DFT results

Q: What does OFR2 give for BaP2RhTi (I-4m2, #119)?
A: The density of states within about 0.4 eV of the Fermi level is 0.467 states/eV per atom.

Task: estimate the DFT-LDA result for a neutral silver vacancy defect (v_Ag) (next to 4 Ag and 6 Al) in Ag5Al7Y (C2, #5) (26-atom simulation cell, with respect to the elemental phases) (remark: doubtful: it includes the strain energy of another functional's geometry).
Answer: defect formation energy 1.01 eV

Task: estimate the OFR2 result for substitutional tungsten on the calcium site (W_Ca) in CaGa4O7 (C2/c, #15) (1 in every 4 substituted) (remark: doubtful: the moment doesn't fit the electron count, so bands are partly filled on this k-mesh).
Answer: net spin moment of the cell 3.037 μB and largest spin moment on one atom 2.231 μB

Task: estimate the hybrid DFT (HSE06) result for a Co2Sc5(001) slab (C2/c, #15) (6.3 Å thick layer).
Answer: computed band gap 0.00 eV

Task: estimate the r2SCAN+D3(BJ)-ATM result for SrTa4O11 (P6322).
Answer: energy of formation -3.24 eV per atom

Task: estimate the HSE06+D3 result for a sheet of InBiS (C2/m) (1 layer).
Answer: mean distance to the nearest neighbour 2.653 Å, height between the outermost atoms 3.108 Å, lattice constant a 4.063 Å and lattice constant b 7.972 Å

Task: estimate the r2SCAN+rVV10 result for the (010) surface of BaCuCrTe3 (P21/m) (4.2 Å film) (remark: doubtful: it includes the strain energy of another functional's geometry).
Answer: surface energy 0.46 J/m²

Task: estimate the DFT (PBEsol) result for the (010) surface of CoSn4 (Ccce) (11.5 Å film).
Answer: surface energy 0.60 J/m²

Q: What does DFT (r2SCAN) give for AgW (Cmme, #67)?
A: The density of states within about 0.2 eV of the Fermi level is 0.458 states/eV per atom and the mean Fermi velocity is 5.928 10⁵ m/s.

Task: estimate the rev-vdW-DF2 result for ordered Nb2WSi1.5Ge0.5 (Amm2, #38).
Answer: density of states within about 0.4 eV of the Fermi level 0.588 states/eV per atom

Task: estimate the PBEsol+DMFT result for a neutral vanadium vacancy defect (Va_V) (8-fold site) in P3V5 (P63/mcm, #193) (32 atoms per supercell).
Answer: largest lasting moment of a d shell in the paramagnet 0.355 μB and largest instantaneous moment of a d shell 1.922 μB

Task: estimate the DFT (PBEsol) result for substitutional fluorine on the nitrogen site (F_N) in BN2Zr4 (Cmcm, #63) (1 in every 12 substituted).
Answer: density of states within about 0.4 eV of the Fermi level 0.433 states/eV per atom